DFT results

## amorphous Si3N4 with surface densities of 4.3 NH2 and 4.3 NH per nm², reaction N-H* + HfCp(OMe)3 → N-Hf(C5H5)(OMe)2* + MeOH (HfCp(OMe)3 = (cyclopentadienyl)trimethoxohafnium) at a full inhibitor layer of acetic acid (bound by AcOH + NH2* → C2H3O2* + NH3; 4.3 per nm²), simulation cell cross-section 1.16 nm²
r²SCAN+rVV10 results
remark: one patch of a glass that a learned potential made; the slab has a lower form
qB(reacting N, TS) from Bader charge analysis: -2.19 e
qB(reacting H, TS) from Bader charge analysis: 0.60 e
qB(reacting Hf, TS) from Bader charge analysis: 2.53 e
qB(reacting O, TS) from Bader charge analysis: -1.22 e

## H-terminated GaN(0001)-(2×2) with N adatoms, reaction GaCl3(g) + H* → GaCl2* + HCl(g) (exchange with a surface group; the molecule's Cl atom bonds to the surface group's H atom, and the rest of the molecule stays on the surface) at a surface N adatom, periodic surface cell, 1.05 nm²
r²SCAN+rVV10 results
remark: the saddle may be that of another motion
net charge of the reacting N atom from Bader analysis of the transition state: -1.54 e
net charge of the reacting H atom from Bader analysis of the transition state: 0.35 e
net charge of the reacting Ga atom from Bader analysis of the transition state: 1.54 e
net charge of the reacting Cl atom from Bader analysis of the transition state: -0.39 e

## AlN(0001) surface terminated by NH2 on three quarters of the top Al and by NH3 on the remaining quarter, reaction N-H* + MoCp2H2 → N-MoH(C5H5)2* + H2 (MoCp2H2 = bis(cyclopentadienyl)dihydridomolybdenum), simulation cell cross-section 1.00 nm²
r²SCAN+rVV10 results
remark: the polar slab has an unscreened field
qB(reacting N, TS) from Bader charge analysis: -1.54 e
qB(reacting Mo, TS) from Bader charge analysis: 1.51 e

## a-SiO2 with an OH site density of 4.1 sites/nm², reaction [C6H5N]H* + MoO2Cl2 → [C6H5N]MoO2Cl* + HCl at a full inhibitor layer of aniline (bound by aniline + OH* → C6H6N* + H2O; 3.4 per nm²), simulation cell cross-section 1.45 nm²
r²SCAN+rVV10 results
remark: one patch of a glass that a learned potential made; the slab has a lower form
qB(reacting N, TS) from Bader charge analysis: -1.64 e
qB(reacting H, TS) from Bader charge analysis: 0.41 e
qB(reacting Mo, TS) from Bader charge analysis: 2.50 e
qB(reacting Cl, TS) from Bader charge analysis: -0.49 e

## clean ruthenium (0001) surface, reaction [C6H17N2Si]* + Ru(tmm)(CO)3 → [C6H17N2Si]Ru(tmm)(CO)2* + CO (Ru(tmm)(CO)3 = tricarbonyl(trimethylenemethane)ruthenium) at a full inhibitor layer of bis(dimethylamino)dimethylsilane (bound by SiMe2(NMe2)2 → SiC6H17N2* + ½ H2; 1.9 per nm²), simulation cell cross-section 1.57 nm²
r²SCAN+rVV10 results
remark: an unconfirmed saddle
qB(reacting N, TS) from Bader charge analysis: -1.46 e
qB(reacting Ru, TS) from Bader charge analysis: 0.87 e
qB(reacting C, TS) from Bader charge analysis: 1.10 e

## clean molybdenum (110) surface, reaction [C6H5N]H* + MoCl5 → [C6H5N]MoCl4* + HCl at a full inhibitor layer of aniline (bound by aniline → C6H6N* + ½ H2; 2.6 per nm²), simulation cell cross-section 1.54 nm²
r²SCAN+rVV10 results
qB(reacting N, TS) from Bader charge analysis: -1.24 e
qB(reacting H, TS) from Bader charge analysis: 0.41 e
qB(reacting Mo, TS) from Bader charge analysis: 2.00 e
qB(reacting Cl, TS) from Bader charge analysis: -0.53 e

## hydroxylated monoclinic HfO2(001), with 7.6 bridging OH per nm², reaction O-Hf(C5H5)(NMe2)2* + H2O → O-Hf(C5H5)(NMe2)(OH)* + HNMe2 (co-reactant's ligand exchange; following O-H* + HfCp(NMe2)3 → O-Hf(C5H5)(NMe2)2* + HNMe2; the grafted Hf is bonded to two O and one OH of the surface), 1.06 nm² cell
r²SCAN+rVV10 results
net charge of the reacting N atom from Bader analysis of the transition state: -1.20 e
net charge of the reacting O atom from Bader analysis of the transition state: -1.21 e
net charge of the reacting H atom from Bader analysis of the transition state: 0.61 e